[G0W0@r2SCAN (with r2SCAN's spin-orbit coupling added)] NaAgTe in Pnma: calculated Eg^dir (G0W0+SOC) = 1.29 eV, lowest direct bandgap relative to the fundamental bandgap (one-shot GW with spin-orbit interaction) = 0.00 eV